Calculated properties

AgTiZr (space group I4mm, tetragonal), +1% strain applied along the [100] axis / r2SCAN meta-GGA / lattice constant c 11.70 Å / density 7.115 g/cm³ / mean distance to the nearest neighbour 2.869 Å / shortest distance from Ti to its first shell of neighbours 2.824 Å / longest distance from Ti to its first shell of neighbours 3.155 Å / mean transverse strain -0.336 %
TaSe₂F (space group Imma, orthorhombic) / HSE06 hybrid DFT (remark: doubtful: it includes the strain energy of another functional's geometry) / formation energy -1.12 eV/atom